Computed values

Formula & Case & Functional & Remark & Result \\
\hline
a-InGaZnO$_4$ (cooling rate 3 K/ps) & In atom (bonded to 5 O at 2.07 to 2.17 Å), defect-free, quenched sample 7 & LAK on r2SCAN geometries & such values missed their lab check, which had only other elements; a learned potential made the glass & nuclear quadrupole interaction constant C_Q(¹¹⁵In) -135 MHz \\
isolated Mo adatom at an Si-alloyed close-packed step edge on Mo(110) (Si in alternate edge sites) & - & transition-state theory on r2SCAN+rVV10 & this method missed its lab check on barriers; the adatom is metastable, as it's lower once it enters or rearranges the surface; the slab's magnetism may be an artefact; the added element's arrangement is assumed & rate constant k(25 °C) per path for hops along the step's lower edge 0.86 s⁻¹; rate constant k(100 °C) per path for hops along the step's lower edge 280 s⁻¹; rate constant k(250 °C) per path for hops along the step's lower edge 200000 s⁻¹; rate constant k(400 °C) per path for hops along the step's lower edge 7.9e+06 s⁻¹ \\
amorphous SiO2 with 4.1 OH per nm² & band of the bend of OH bonded to Si (mixed with the Si-O stretch of OH bonded to Si; motion of the slab's own bonds; the higher in wavenumber of 2 such; one mode per cell) at the reacting site before the step O-H* + SiCl4 → O-SiCl3* + HCl, 1.5 nm² cell & r2SCAN+rVV10 & not checked against measurements; one small patch, and a learned potential made the glass; less sure, as it couples to atoms that were held & infrared intensity I$_⊥$ (per cell, field perpendicular to the surface plane) 79 km/mol \\
gas-phase dissociation MoCp2H2 → MoCp2H + H & - & PBE0-D3(BJ)//ωB97X-D3(BJ) & not checked against measurements & D_0 2.70 eV \\
OH-terminated amorphous HfO$_2$ (6.7 OH nm⁻²) & reaction O-[C3H9Si]* + Hf(NMe2)4 → O-Hf(NMe2)3* + [C3H9Si]NMe2 (Hf(NMe2)4 = tetrakis(dimethylamido)hafnium) at a full inhibitor layer of methoxytrimethylsilane (bound by SiMe3(OMe) + H* → SiC3H9* + CH4O; 2.5 per nm²), less one molecule per cell,, 1.19 nm² cell & r2SCAN+rVV10 & one patch of a glass that a learned potential made & Si–N distance of the forming or breaking bond in the activated complex 1.91 Å; Hf–O distance of the forming or breaking bond in the activated complex 2.15 Å; Si–O distance of the forming or breaking bond in the activated complex 2.22 Å; Hf–N distance of the forming or breaking bond in the activated complex 2.27 Å \\
clean Si(001)-2x1 & reaction SiH3CH3(g) → SiH2CH3* + H* (dissociative adsorption) at neighbouring atoms of two dimers in one row (bare Si and bare Si), 2.36 nm² cell & HSE06-D3(BJ)//r2SCAN+rVV10 & r2SCAN+rVV10 missed its lab check on barriers; a state with two lone dangling bonds may have a lower, spin-polarized form & ΔE‡ (from the adsorbed state) 0.58 eV; E$_{TS}$ relative to separated reactants -0.16 eV; backward reaction barrier 2.06 eV; overall barrier height, largest energy difference between any state and a later, higher one 0.58 eV \\
bare W(110) & reaction SiH2I2 → SiH2I* + I* at a full inhibitor layer of (dimethylamino)trimethylsilane (bound by SiMe3(NMe2) → SiC5H14N* + ½ H2; 2.0 per nm²), less one molecule per cell,, 1.48 nm² cell & r2SCAN+rVV10 & not checked against measurements; other bonds change too & reaction energy with the products still adsorbed, referenced to the separated reactants -5.97 eV \\
bare Ru(0001) & full inhibitor layer of trimethylamine (bound by NMe3 → C3H8N* + ½ H2), 1.57 nm² cell, 3.2 molecules per nm² & optB88-vdW//r2SCAN+rVV10 & r2SCAN+rVV10 missed its lab check on layers' densities and losses & mean energy of reaction per molecule -0.72 eV; re-adsorption reaction energy of the least strongly bound molecule -0.31 eV \\
hydrogen-covered Si(001)-(2×1) surface, apart from the reaction site, with one carbon atom in the nearest equivalent top-layer site that has no bond to the reaction site & reaction Si2H6(g) → SiH3* + SiH3* (dissociative adsorption) at the two atoms of one dimer (bare Si and bare Si), 2.36 nm² cell & HSE06-D3(BJ)//r2SCAN+rVV10 with a CCSD(T) cluster correction & not checked against measurements & adsorption energy before reaction (negative if bound) -0.38 eV; reaction energy ΔE, separated reactants → product -2.68 eV \\
the gas-phase protolysis CoCp2 + HI → CoCpI + CpH & - & PW6B95-D3(BJ)//ωB97X-D3(BJ) & the same calculation in ωB97M-V missed its lab check on transition metals' reaction enthalpies & heat of reaction ΔH at 298 K -14.6 kJ/mol \\
OH-terminated amorphous Al$_2$O$_3$ (7.2 OH nm⁻²) & reaction O-[C4H12NSi]* + MoO2Br2 → O-MoOBr2(O[C4H12NSi])* at a full inhibitor layer of bis(dimethylamino)dimethylsilane (bound by SiMe2(NMe2)2 + H* → SiC4H12N* + C2H7N; 1.8 per nm²), less one molecule per cell,, 1.11 nm² cell & optB88-vdW//r2SCAN+rVV10 & not checked against measurements; one patch of a glass that a learned potential made; other bonds change too; the slab has a lower form & reaction energy with the products still adsorbed, referenced to the separated reactants -1.02 eV \\